Calculated properties

According to DFT-LDA, ZrO2 (polar orthorhombic Pca2₁) doped with Mg on 3.12% of the cation sublattice and charge-balanced by vacancies on 1.56% of O sites (biaxially strained (0%) (001) film, single Zr31MgO63 SQS, coherent polarization reversal, O-crossing path through Pbcm (cation planes traversed)) (remark: the same calculation in r2SCAN+rVV10 missed its lab check; real films switch at far lower fields) has an E_c,int from the path's maximum slope, forward direction of 14.6 MV/cm and a backward-switching intrinsic E_c, from the steepest gradient of the energy–polarization path of 14.6 MV/cm.
According to r2SCAN meta-GGA, polar orthorhombic (Pca21) ZrO2 with 6.25% Ge on the cation sites, the dopants filling adjacent cation planes in turn, normal to the b axis (unclamped Zr30Ge2O64 supercell, homogeneous polarization inversion via centrosymmetric Pbcm, O shifting across the cation planes) (remark: the same calculation in r2SCAN+rVV10 missed its lab check; real films switch at far lower fields) has an E_c,int from the path's maximum slope, forward direction of 17.7 MV/cm and a backward-switching intrinsic E_c, from the steepest gradient of the energy–polarization path of 18.8 MV/cm.
At the r2SCAN meta-GGA level, Ce-doped polar orthorhombic ZrO2 (Pca2₁) with Ce on 6.25% of cation sites ((001) film, -3% biaxial strain, Zr30Ce2O64 SQS cell, homogeneous polarization switching with polar and spacer layers interchanged) (remark: the same calculation in r2SCAN+rVV10 missed its lab check; real films switch at far lower fields) shows an E_c,int from the path's maximum slope, forward direction of 9.6 MV/cm and a backward-switching intrinsic E_c, from the steepest gradient of the energy–polarization path of 9.6 MV/cm.
At the r2SCAN+rVV10 level, Gd,Nb-codoped polar orthorhombic Hf0.5Zr0.5O2 (Pca2₁) with 12.5% Gd and 12.5% Nb on the cation sites (stress-free cell, one SQS of composition Hf12Zr12Gd4Nb4O64, uniform +P to -P reversal, polar ↔ spacer layers) (remark: this method missed its lab check; real films switch at far lower fields) shows an E_c,int from the path's maximum slope, forward direction of 6.9 MV/cm and a backward-switching intrinsic E_c, from the steepest gradient of the energy–polarization path of 10.1 MV/cm.
At the r2SCAN meta-GGA level, Ce-doped polar orthorhombic Hf0.5Zr0.5O2 (Pca2₁) with Ce on 6.25% of cation sites ((001)-oriented film at -2% epitaxial strain, biaxial, one Hf15Zr15Ce2O64 special quasirandom structure, uniform switching through the t-phase) (remark: the same calculation in r2SCAN+rVV10 missed its lab check; real films switch at far lower fields) shows an E_c,int from the path's maximum slope, forward direction of 12.7 MV/cm and a backward-switching intrinsic E_c, from the steepest gradient of the energy–polarization path of 12.2 MV/cm.
According to DFT (PBEsol), ZrO2 (polar orthorhombic Pca2₁) doped with Sc on 6.25% of the cation sublattice and charge-balanced by vacancies on 1.56% of O sites ((111) film, 0% biaxial strain, Zr30Sc2O63 SQS cell, homogeneous polarization switching with polar and spacer layers interchanged) (remark: the same calculation in r2SCAN+rVV10 missed its lab check; real films switch at far lower fields) has an E_c,int from the path's maximum slope, forward direction of 8.4 MV/cm and a backward-switching intrinsic E_c, from the steepest gradient of the energy–polarization path of 7.1 MV/cm.
According to DFT-LDA, wurtzite Al0.67Sc0.33N with germanium substituted on 12.5% of cation sites and a compensating cation-vacancy concentration of 4.17% of cation sites (σ = 0, Al24Sc16Ge6N48 SQS (one configuration), homogeneous P reversal, wurtzite → h-BN-like → inverted wurtzite) (remark: the same calculation in r2SCAN+rVV10 missed its lab check; real films switch at far lower fields) has an E_c,int from the path's maximum slope, forward direction of 11.0 MV/cm and a backward-switching intrinsic E_c, from the steepest gradient of the energy–polarization path of 11.2 MV/cm.
At the r2SCAN meta-GGA level, wurtzite ZnO doped with 33.3% Mg on the cation sites ((0001)-oriented film at +3% epitaxial strain, biaxial, one Zn32Mg16O48 special quasirandom structure, uniform switching through the hexagonal layered (h-BN-type) phase) (remark: the same calculation in r2SCAN+rVV10 missed its lab check; real films switch at far lower fields) shows an E_c,int from the path's maximum slope, forward direction of 9.8 MV/cm and a backward-switching intrinsic E_c, from the steepest gradient of the energy–polarization path of 9.8 MV/cm.
At the r2SCAN meta-GGA level, HfO2 (polar orthorhombic Pca2₁) doped with Ba on 3.12% of the cation sublattice and charge-balanced by vacancies on 1.56% of O sites ((111)-oriented film at +1% epitaxial strain, biaxial, one Hf31BaO63 special quasirandom structure, uniform switching through the t-phase) (remark: the same calculation in r2SCAN+rVV10 missed its lab check; the tetragonal structure is distorted; real films switch at far lower fields) shows an E_c,int from the path's maximum slope, forward direction of 19.2 MV/cm and a backward-switching intrinsic E_c, from the steepest gradient of the energy–polarization path of 9.5 MV/cm.
At the DFT (PBEsol) level, hexagonal wurtzite GaN having Zn on 18.8% of its cation sites and compensating vacancies on 6.25% of its N sites (σ = 0, Ga39Zn9N45 SQS (one configuration), homogeneous P reversal, wurtzite → h-BN-like → inverted wurtzite) (remark: the same calculation in r2SCAN+rVV10 missed its lab check; real films switch at far lower fields) shows an E_c,int from the path's maximum slope, forward direction of 38.6 MV/cm and a backward-switching intrinsic E_c, from the steepest gradient of the energy–polarization path of 37.5 MV/cm.
According to DFT (PBEsol), ZrO2 (polar orthorhombic Pca2₁) doped with Ba on 3.12% of the cation sublattice and charge-balanced by vacancies on 1.56% of O sites (cell relaxed to zero stress, single Zr31BaO63 SQS, all units switched together through Pbcm, oxygen penetrating the cation planes) (remark: the same calculation in r2SCAN+rVV10 missed its lab check; real films switch at far lower fields) has an E_c,int from the path's maximum slope, forward direction of 14.8 MV/cm and a backward-switching intrinsic E_c, from the steepest gradient of the energy–polarization path of 14.8 MV/cm.
At the DFT (PBEsol) level, polar orthorhombic (Pca21) ZrO2 with Ge on 9.38% of the cation sites (stress-free, one quasi-random Zr29Ge3O64 cell, uniform polarization reversal with the polar and spacer layers swapping roles) (remark: the same calculation in r2SCAN+rVV10 missed its lab check; the polar phase is strongly distorted; real films switch at far lower fields) shows an E_c,int from the path's maximum slope, forward direction of 4.9 MV/cm and a backward-switching intrinsic E_c, from the steepest gradient of the energy–polarization path of 5.1 MV/cm.
At the DFT (PBEsol) level, wurtzite Zn0.67Mg0.33O with gallium substituted on 12.5% of cation sites and a compensating cation-vacancy concentration of 6.25% of cation sites (σ = 0, Zn23Mg16Ga6O48 SQS (one configuration), homogeneous P reversal, wurtzite → h-BN-like → inverted wurtzite) (remark: the same calculation in r2SCAN+rVV10 missed its lab check; real films switch at far lower fields) shows an E_c,int from the path's maximum slope, forward direction of 7.6 MV/cm and a backward-switching intrinsic E_c, from the steepest gradient of the energy–polarization path of 5.8 MV/cm.
According to r2SCAN+rVV10, polar orthorhombic (Pca21) Hf0.5Zr0.5O2 with Ce on 25% of the cation sites (stress-free, one quasi-random Hf12Zr12Ce8O64 cell, uniform polarization reversal with oxygen crossing the cation planes, through Pbcm) (remark: this method missed its lab check; real films switch at far lower fields) has an E_c,int from the path's maximum slope, forward direction of 12.9 MV/cm and a backward-switching intrinsic E_c, from the steepest gradient of the energy–polarization path of 13.2 MV/cm.
According to r2SCAN+rVV10, wurtzite Al0.75Sc0.25N with P on 8.33% of the anion sites (stress-free, one quasi-random Al36Sc12P4N44 cell, uniform polarization reversal through the layered hexagonal structure) (remark: this method missed its lab check; real films switch at far lower fields) has an E_c,int from the path's maximum slope, forward direction of 24.4 MV/cm and a backward-switching intrinsic E_c, from the steepest gradient of the energy–polarization path of 21.9 MV/cm.
According to DFT-LDA, polar orthorhombic (space group No. 29) HfO2 with Ca on 3.12% of cation sites, compensating V_O on 1.56% and uncompensated V_O on 1.56% of O sites (σ = 0, Hf31CaO62 SQS (one configuration), homogeneous P reversal through P4_2/nmc) (remark: the same calculation in r2SCAN+rVV10 missed its lab check; real films switch at far lower fields) has an E_c,int from the path's maximum slope, forward direction of 14.2 MV/cm and a backward-switching intrinsic E_c, from the steepest gradient of the energy–polarization path of 12.7 MV/cm.